Calculated properties

Ca6VO8 (I4/mmm), neutral Ca interstitial, 30-atom cell
functional: GGA-PBEsol
max. displacement of host atoms: 0.311 Å

AgSnBi (R-3m, #166)
functional: GGA-PBEsol
elastic stiffness c33: 64.81 GPa
elastic stiffness c44: 20.60 GPa
Poisson's ratio νH in the Hill approximation: 0.349
polycrystalline P-wave velocity: 2.715 km/s
transverse elastic wave velocity in the polycrystal: 1.308 km/s
Debye characteristic temperature from elastic data: 144.2 K

In3SeF7 (P3m1, #156), isolated sheet, 1 monolayer
functional: LDA
remark: doubtful
IP: 7.75 eV

Ti4IrCu (P4/mmm, #123)
functional: SevenNet-l3i5 (machine-learned potential)
G_VRH: 38.54 GPa
VRH Young's modulus: 105.9 GPa
elastic stiffness c11: 201.5 GPa
elastic stiffness c12: 154.4 GPa
elastic stiffness c13: 125.5 GPa
elastic stiffness c33: 132.6 GPa

PtGaGe (F-43m, #216), (110) slab, film 6.3 angstroms in thickness
functional: r²SCAN
remark: doubtful
N(E) within ~0.2 eV of EF: 0.327 states/eV per atom

AlGa3AsSb3 (Cm)
functional: r²SCAN
volume: 27.5 Å3/atom

TiTaW2 (F-43m), neutral W vacancy (next to 4 Ti and 4 W), 32-atom cell, from the pure elements
functional: HSE
remark: doubtful: it includes the strain energy of another functional's geometry
energy of formation: 3.93 eV

chalcopyrite copper indium diselenide (I-42d, #122), Sb atom occupying a Se lattice site, substitution level 1/16
functional: AM05
remark: doubtful: it includes the strain energy of another functional's geometry
ΔE_sub: 1.40 eV

Ba2Ru2AsP (Imma, #74)
functional: r2SCAN+SOC
formation energy per atom: -0.88 eV per atom

La3YO6 (R-3, #148), Pb atom occupying an Y lattice site (site 1 of 2), substitution level 1/4
functional: r²SCAN
net spin magnetic moment per cell: 1 μ_B
largest local magnetic moment (spin contribution): 0.206 μ_B

Nb5Mo4Co (P4/mmm, #123), (110) slab, film 6.8 angstroms in thickness
functional: PET-OMat-S (machine-learned potential)
surface energy σ: 2.44 J/m^2

Mg2La3Au3Sn (Amm2, #38), Zn atom occupying a Mg lattice site, substitution level 1/8
functional: r²SCAN
ΔE_sub: 0.22 eV

Sc2Ta3C4 (C2/m, #12), (001) slab, film 20.6 angstroms in thickness
functional: r2SCAN+SOC
remark: doubtful: it includes the strain energy of another functional's geometry
surface energy σ: 1.76 J/m^2

Zn2HfO4 (Pbam, #55)
functional: TASK
electron effective mass: 0.37 m₀

Ti3NbPt12 (P4/mmm, #123)
functional: AM05
N(E) within ~0.4 eV of EF: 0.996 states/eV per atom

TiFe3Al2 (P4/mmm, #123)
functional: GGA-PBEsol
bulk modulus B0: 193 GPa